{"formula": "Sr2B2S5", "sg": "P1", "xc": "r2SCAN+rVV10", "K_0 [GPa]": 27}
{"formula": "GaAgIBr₃", "sg": "#1", "xc": "hybrid DFT (HSE06)", "calculated bandgap [eV]": 3.8}
{"formula": "AlCuCl₅", "sg": "#15", "xc": "r2SCAN+rVV10", "m_e* (DOS) [m_0]": 6.8, "300 K effective density of conduction-band states N_C [cm^-3]": 4.5e+20, "energy of the next same-spin conduction band above the lowest conduction band [eV]": 0.00, "effective mass of holes [m_0]": 3.7, "valence-band density-of-states effective mass [m_0]": 4.4, "N_v at 300 K [cm^-3]": 2.3e+20}
{"formula": "MnCaNaO₄", "sg": "#63", "xc": "hybrid DFT (HSE06)", "max abs(m) in Mn atomic spheres [μB]": 1.53}
{"formula": "Al₂Ga₉Y₃", "sg": "#71", "xc": "DFT (r2SCAN)", "density of electronic states at ε_F [per eV per atom]": 0.24}
{"formula": "GaSr₂SbO₆", "sg": "#14", "xc": "DFT (r2SCAN)", "mean Bader basin volume V_Bader of Sr [Å³]": 15.5, "mean Bader basin volume V_Bader of Ga [Å³]": 6.8, "mean Bader basin volume V_Bader of Sb [Å³]": 8.5, "mean Bader basin volume V_Bader of O [Å³]": 12.6}
{"formula": "KNF₅", "sg": "#12", "xc": "r2SCAN+rVV10", "mass per unit volume [g/cm3]": 2.30}
{"formula": "ThS2Br2", "sg": "C2/m", "xc": "r2SCAN+rVV10", "[101] hole mass [m_0]": 1.5, "hole effective mass along a direction 2° from [101̄] [m_0]": 14}
{"formula": "DyTmO₄H₂", "sg": "#6", "xc": "DFT (r2SCAN)", "electron band mass [m_0]": 0.47}
{"formula": "C7H13N5", "sg": "P-1", "xc": "r2SCAN + SOC", "spin splitting of the valence band [meV]": 0.00, "valence-band spin-splitting strength α_v [eV Å]": 0.00, "SOC-induced conduction-band spin splitting [meV]": 0.00, "conduction band spin splitting parameter α_c [eV Å]": 0.00}
{"formula": "NaFeV2O7", "sg": "C2", "xc": "r2SCAN+U", "asymptotic Curie temperature [K]": -34}
{"formula": "ZnLa₃O₆", "sg": "#36", "xc": "DFT (r2SCAN)", "O 2p electron count per atom (filled states)": 4.8, "occupied O 2p band centre relative to E_F [eV]": -1.43}
{"formula": "GaRh₃V₁₂", "sg": "#47", "xc": "DFT (r2SCAN)", "Ga 4p electron count per atom (filled states)": 2.7, "occupied Ga 4p band centre relative to E_F [eV]": -3.13}
{"formula": "Nb₂HfGe", "sg": "#63", "xc": "DFT (r2SCAN)", "unscreened Drude ħω_p [eV]": 4.09, "minimum principal-axis bare plasma energy ħω_p,min [eV]": 2.63, "energy of the lowest-lying plasmon [eV]": 19.35, "plasmonic figure of merit −ε′/ε″ at 633 nm": 0.13, "absorptance averaged over the solar spectrum in the opaque limit [%]": 39, "daylight transmission at 10 nm thickness [%]": 21}
{"formula": "Al₂Cu₅Mg", "sg": "#141", "xc": "DFT (r2SCAN)", "reflectance at 450 nm [%]": 56, "reflectance at 550 nm [%]": 54, "reflectance at 633 nm [%]": 41, "reflectance at 650 nm [%]": 40}
{"formula": "Ag₂CaGeF₈", "sg": "#10", "xc": "r2SCAN shifted to the HSE06 gap", "index of refraction at 589 nm along a principal axis tilted 36° from a": 1.52, "n (λ = 589 nm, E at 39° to c)": 1.54, "real part of the refractive index for E ∥ b at 589 nm": 1.54}